DFT results

SrHfAu2 (P4/mmm)
functional: SevenNet-l3i5 (machine-learned potential)
volume per atom: 23.2 Å^3/atom

IrIn6 (P4/mmm, No. 123), at 4 GPa
functional: r2SCAN
volume per atom: 22.7 Å^3/atom

HfSnO4 (Cmmm, No. 65)
functional: r2SCAN
volume per atom: 12.4 Å^3/atom

TiIrRh2 (P4/mmm, No. 123)
functional: r2SCAN+SOC
volume per atom: 14.1 Å^3/atom